Computed values

Be:HfO2 in the antipolar Pbca phase, 3.12 cation% Be, with compensating V_O on 1.56% of O sites (lattice-matched to the polar phase's (001) plane under +2% biaxial strain, own minimum-energy orientation, cation disorder from a single Hf31BeO63 SQS) was studied in r2SCAN+rVV10, where its effective coordination number (ECN) of Be equals 3.0, its average bond length lav of Be equals 1.591 Å, its effective coordination number (ECN) of Hf equals 6.7, its average bond length lav of Hf equals 2.144 Å, its effective coordination number (ECN) of O equals 3.3 and its average bond length lav of O equals 2.119 Å.